Computed values

| formula | space group | system | method | remark | result |
|---|---|---|---|---|---|
| the gas-phase reaction NbF4(SH) → NbF4 + SH | - | - | CCSD(T)//PBE0-D3(BJ) | not checked against measurements | bond dissociation enthalpy at 298 K 268.3 kJ mol⁻¹ |
| amorphous Si₃N₄ terminated with 4.3 F atoms and 4.3 NH groups per nm² | - | etch step (*N)SiF3 + HCl(g) → *NH + SiClF3(g) (HCl breaking the last Si-N back bond; once the site has reacted with 2 HF), at the Si that starts bonded to F at 1.57, F at 1.57, F at 1.58 and N at 1.68 Å, whose 1.68 Å bond breaks, 1.16 nm² cell | transition-state theory on rev-vdW-DF2//r2SCAN+rVV10 | r2SCAN+rVV10 missed its lab check on barriers; its edge-sharing tetrahedra may be unusually reactive; one patch of a glass that a learned potential made; one site of one small amorphous model; the reference surface relaxed to a lower form; the surface is metastable, as it has a lower form | common logarithm of the rate in s⁻¹ per empty site for crossing the barrier from the gas at 1 Torr and 25 °C -10.7; common logarithm of the rate in s⁻¹ per empty site for crossing the barrier from the gas at 1 Torr and 250 °C -5.4; common logarithm of the rate in s⁻¹ per empty site for crossing the barrier from the gas at 1 Torr and 600 °C -2.6; common logarithm of the rate coefficient in s⁻¹ for crossing the barrier from the adsorbed state at 25 °C -6.1; common logarithm of the rate coefficient in s⁻¹ for crossing the barrier from the adsorbed state at 250 °C 1.1; common logarithm of the rate coefficient in s⁻¹ for crossing the barrier from the adsorbed state at 600 °C 4.9 |
| single Cl-for-O substitution in an amorphous InGaZnO₄ model obtained by cooling at 270 K ps⁻¹ | - | at an O site originally bonded to Ga at 1.90 Å, Ga at 2.04 Å, In at 2.12 Å, In at 2.30 Å, Fermi level at the conduction band minimum, against ½Cl2 and ½O2 | DD-PBE0 | a learned potential made the glass; not checked against measurements; one site in one model; includes a lasting rearrangement of the glass | charged-state formation energy (q = +1) 2.66 eV |
| amorphous In2O3 | - | In atom (bonded to 5 O and 1 H; to 6 O without the defect; 2.17 Å from the defect) at an O vacancy holding one H (charge +1; as H on metal; the missing O was bonded to 4 In; nearest metals In at 2.2 Å, In at 2.2 Å, In at 2.4 Å, In at 2.6 Å and In at 3.6 Å) | LAK on r2SCAN geometries | such values missed their lab check, which had only other elements; a learned potential made the glass; includes a lasting rearrangement of the glass | ¹¹⁵In C_Q 250 MHz |
| AlMe2Cl adsorbed on α-cristobalite SiO2(101) with 4.9 single silanols per nm² | - | coverage 0.61 per nm², intact | r2SCAN+rVV10 | this method missed its lab check; counts from the monomer, though the vapour can be largely dimers | Ead (negative values indicate attraction to the surface) -1.45 eV |
| C | Fd-3m | Ir on C's site, charge +1, no free-carrier scattering, 1e20 defects/cm³ | r2SCAN + T-matrix and Boltzmann transport | this method missed its lab check on dopants that give free carriers | average defect scattering rate of 4 THz phonons from mass contrast alone 31 ns⁻¹; average defect scattering rate of 6 THz phonons from mass contrast alone 1600 ns⁻¹; average defect scattering rate of 8 THz phonons from mass contrast alone 220 ns⁻¹; average defect scattering rate of 12 THz phonons from mass contrast alone 73 ns⁻¹; average defect scattering rate of 16 THz phonons from mass contrast alone 54 ns⁻¹; average defect scattering rate of 24 THz phonons from mass contrast alone 76 ns⁻¹ |
| GaN(0001̄)-(2×2)-Ga_ad, clean surface | - | reaction CH4(g) → CH3* + H* (dissociative adsorption; CH3 goes to the Ga adatom and H to the N rest atom) at an adatom and the nearest rest atom (bare Ga and bare N), 1.05 nm² cell | r2SCAN+rVV10 | - | R(C-Ga) in the transition-state geometry, new bond 2.31 Å; R(H-N) in the transition-state geometry, new bond 1.45 Å; TS bond length of the C–H bond that is cleaved 1.38 Å; lower bound on the TS imaginary frequency 1449 cm⁻¹ |
| the gas-phase dissociative electron attachment e⁻ + SnCl4(PH3) → SnCl3(PH3)⁻ (as loosely held pieces) + Cl | - | - | PBE0-D3(BJ)//ωB97X-D3(BJ) | not checked against measurements | thermochemical threshold at 0 K -0.54 eV |
| aqueous cleavage of the Si-O bond of Si(OH)3-OCH3 (a cluster model of deposited SiO2) by acid hydrolysis with H3O⁺ | - | 3 further explicit waters, etchant at 1 mol/L, associative path | LC-ωPBE-D3(BJ)/SMD//B3LYP-D4 | this method missed its lab check; the change with temperature is unreliable; probably too high, as the hydronium must stay beside the bond | lg(k/s⁻¹) per bond from Eyring theory at 80 °C and c(etchant) = 1 mol/L 0.8; lg(k/s⁻¹) per bond from Eyring theory at 160 °C and c(etchant) = 1 mol/L 1.1 |
| gas-phase dissociative ionization e⁻ + AlMe2I → AlMeI + CH3⁺ + 2 e⁻ | - | - | B2GP-PLYP-D3(BJ)//ωB97X-D3(BJ) | not checked against measurements | thermochemical threshold at 0 K 13.17 eV |
| baddeleyite (zirconia) | - | Cᵢ center, charge +4, C1 symmetry, local vibrational mode: the 3rd highest of 4, mostly of atoms other than the defect's C | r²SCAN | its lab check passed, but had no case like this; the structure may be metastable in r2SCAN | harmonic frequency ω 1092 cm⁻¹ |
| brookite TiO2 with 1 Al for Ti and 1 Ta for Ti in 16 formula units | - | lowest arrangement found, stress-free, space group P1 | r2SCAN+rVV10 | not checked against measurements; the brookite cell's phonons weren't tested | average length of the bonds to titanium 1.943 Å; effective number of neighbours coordinating titanium 5.8; average length of the bonds to tantalum 1.971 Å; effective number of neighbours coordinating tantalum 5.9; average length of the bonds to aluminum 1.911 Å; effective number of neighbours coordinating aluminum 6 |
| Ni4 cluster on freestanding monolayer MoS₂ with one in 16 top S atoms missing | - | lowest form found, unreacted with the surface | rev-vdW-DF2 | the same calculation in r2SCAN+rVV10 missed its lab check; the program warned about an electronic state | cohesive energy per atom of the adsorbed cluster, including its bonding to the surface, vs. free atoms (positive = bound) 3.83 eV |
| gaseous NiHI | - | name: hydridoiodonickel | CCSD(T)//ωB97X-D3(BJ) | not checked against measurements | IP_vert 9.43 eV; IE_ad (rearranged cation structure) 7.99 eV; EA_ad 2.79 eV |
| gas-phase reaction HfCl4(thf) → HfCl4 + THF | - | thf: tetrahydrofuran | PBE0-D3(BJ) | - | Hf-O bond distance to the departing ligand in the reactant complex 2.288 Å; sum of Wiberg-Mayer bond orders to the leaving ligand 0.31; relaxed force constant of the cleaved bond, before cleavage 85 N/m; net Bader charge on the leaving group in the reactant 0.06 e; unrelaxed electronic dissociation energy 132 kJ mol⁻¹ |
| pristine Ru-terminated (111) surface of CsCl-type RuAl | - | primitive surface cell | r2SCAN + Boltzmann transport | this method missed its lab check on pure metals; a lower electronic state was found but not used | non-specularity 1 − p of electron scattering (0 if specular) 0.807; (ρ_film − ρ0)·t/2 for a thick film with two identical surfaces 9.39 μΩ cm nm; unrelaxed 1 − p, with p the Fuchs specularity parameter (0 for specular reflection) 0.796; thickness-normalised excess resistivity Δρ·d for one surface of a thick film, 100% diffuse scattering 11.62 μΩ cm nm |